Q: What does r²SCAN+rVV10 give for CO adsorbed on an α-cristobalite SiO2(101) slab carrying 4.9 OCH3 per nm² (associative (non-dissociative) adsorption at 0.61 nm⁻²) (remark: at best metastable, as a reacted form is lower in r2SCAN+rVV10)?
A: The net Bader charge on the adsorbate is 0.00 e and the vacuum level shift on adsorption is 0.05 eV.

Task: estimate the r²SCAN+rVV10 result for CoCp(CO)2 adsorbed on hydroxylated wurtzite ZnO(10-10), with 3.0 terminal OH, 3.0 bridging OH and 3.0 H2O per nm² (associative (non-dissociative) adsorption at 0.75 nm⁻²).
Answer: net Bader charge on the adsorbate 0.03 e and vacuum level shift on adsorption -0.10 eV

Q: What does rev-vdW-DF2 give for CH3CH2CH adsorbed on the Ir (100) facet?
A: The net Bader charge on the adsorbate is -0.13 e, the work function change on adsorption (one adsorbate per 1.19 nm²) is -0.43 eV and the highest harmonic wavenumber of the adsorbate is 3015 cm-1.

Task: estimate the r²SCAN+rVV10 result for WCl5(ads) on clean Pt(111) (associative (non-dissociative) adsorption at 0.94 nm⁻²) (remark: the program warned about an electronic state).
Answer: net Bader charge on the adsorbate -0.16 e, work function change on adsorption 0.09 eV and magnitude of the adsorbate's Hirshfeld spin moment 0.93 μB

Task: estimate the rev-vdW-DF2 result for cyclo[C(CCH2)CHCHCHCH] adsorbed on Ru/Si-terminated CsCl-type RuSi(110) precovered with 14.4 Si per nm² (cell cross-section 0.97 nm^2).
Answer: net Bader charge on the adsorbate -2.42 e, work function change on adsorption -0.50 eV and highest harmonic wavenumber of the adsorbate 3110 cm-1

Q: What does rev-vdW-DF2 give for Si3H8 adsorbed on Si-terminated tetragonal WSi2(112) precovered with 4.8 CH3 per nm² (1.24 nm² cell)?
A: The net Bader charge on the adsorbate is 0.00 e, the work function change on adsorption is 0.03 eV and the highest harmonic wavenumber of the adsorbate is 2157 cm-1.

Task: estimate the rev-vdW-DF2 result for adsorbed AlCl3 on the aluminum-terminated (100) surface of RuAl already bearing 11.2 CO per square nanometer (cell cross-section 1.07 nm^2) (remark: it may split as it lands).
Answer: net Bader charge on the adsorbate 0.04 e, work function change on adsorption 0.25 eV and highest harmonic wavenumber of the adsorbate 595 cm-1

Q: What does r²SCAN+rVV10 give for O2 adsorbed on hydroxylated m-ZrO2(001), 7.5 bridging OH nm⁻² (associative (non-dissociative) adsorption at 0.93 nm⁻²)?
A: The net Bader charge on the adsorbate is -0.02 e, the vacuum level shift on adsorption is -0.09 eV and the magnitude of the adsorbate's Hirshfeld spin moment is 1.95 μB.

Q: What does r²SCAN+rVV10 give for W(NtBu)2(NMe2)2 adsorbed on bare hexagonal La2O3(0001) (coverage 0.62 per nm², intact)?
A: The net Bader charge on the adsorbate is -0.12 e and the vacuum level shift on adsorption is -0.31 eV.

Q: What does rev-vdW-DF2 give for adsorbed Ti(C6H6) on Si–Ti-terminated C54-TiSi2(131) (lattice constants ordered a < b < c)?
A: The net Bader charge on the adsorbate is 0.51 e, the work function change on adsorption (one adsorbate per 1.11 nm²) is -0.45 eV and the highest harmonic wavenumber of the adsorbate is 3128 cm-1.

Task: estimate the rev-vdW-DF2 result for SiHCl2/Mo3Si(110) (Si-terminated, Si precoverage 8.9 nm⁻²) (cell cross-section 1.35 nm^2).
Answer: net Bader charge on the adsorbate -0.05 e, work function change on adsorption 0.10 eV and highest harmonic wavenumber of the adsorbate 2148 cm-1

Q: What does rev-vdW-DF2 give for Al(CH3)2 adsorbed on Al-terminated Al3Ta(110) precovered with 7.2 Br per nm² (1.4 nm² cell) (remark: the surface itself rearranges; the layer has a lower arrangement that the search missed; may include a further rebuilding of the surface)?
A: The net Bader charge on the adsorbate is 0.81 e, the work function change on adsorption is -0.29 eV and the highest harmonic wavenumber of the adsorbate is 3026 cm-1.